Computed values

Within ωB97M-V//ωB97X-D3(BJ), the gas-phase dissociation AsH(iPr)⁺ (rearranged) → AsH⁺ + iPr (remark: not checked against measurements) is found to have a dissociation energy D_0 of 3.99 eV. the dissociation of gas-phase MoO2S⁺ into MoOS⁺ and O was studied in ωB97M-V//ωB97X-D3(BJ) (remark: not checked against measurements), where its dissociation energy D_0 equals 4.44 eV. the gas-phase dissociation n-C4H10⁺ → nPr⁺ (rearranged) + CH3 (parent molecule: butane) was studied in ωB97M-V//ωB97X-D3(BJ) (remark: not checked against measurements), where its dissociation energy D_0 equals 0.73 eV. rearranged RuS2⁺ → RuS + S⁺ (gas phase) was studied in ωB97M-V//ωB97X-D3(BJ) (remark: not checked against measurements; unsure, as CCSD(T) disagrees; spin-contaminated), where its dissociation energy D_0 equals 6.43 eV.